When a (001) film of Sr3AgIn (~11 Å thick ({110} of the parent tetragonal lattice), outermost In replaced by Sn) is calculated with PBEsol, the mean distance to the nearest neighbour is 3.253 Å, the height between the outermost atoms is 8.558 Å and the distance from a replaced site to the nearest atom of the rest of the film is 3.307 Å.